Calculated properties

* HgMnK2Cl6 [P-1]: DFT (PBEsol) (remark: not the ground state) θD from the mean sound velocity 149.3 K
* VLiSe2 [R3m]: DFT (PBEsol) θD from the mean sound velocity 386.4 K
* Ru2Ca2BC [P4mm]: PET-MAD-S 1.6 (machine-learned potential) θD from the mean sound velocity 336.6 K
* HgAg2SeI2 [Cmc21]: DFT (r2SCAN) θD from the mean sound velocity 100.7 K
* MgAsTe2Br [C2/m]: MACE-MPA-0 (machine-learned potential) θD from the mean sound velocity 147.5 K
* Al3PAs2 [C2]: MACE-MPA-0 (machine-learned potential) θD from the mean sound velocity 410.0 K
* Sc2AgAuAl2 [P3]: PET-OMAD-S (machine-learned potential) θD from the mean sound velocity 304.9 K
* Sn3Cr6NbGe3 [P3m1]: MACE-MPA-0 (machine-learned potential) θD from the mean sound velocity 317.6 K
* Al4AuPtBa2 [Amm2]: DFT (PBEsol) θD from the mean sound velocity 242.8 K
* Sc3AlTe6 [R-3]: DFT (r2SCAN) θD from the mean sound velocity 237.9 K
* TiNiLa2O6 [P21/c]: DFT (PBEsol) θD from the mean sound velocity 485.5 K
* ScHfRuIr [Imm2]: DFT (r2SCAN) θD from the mean sound velocity 360.1 K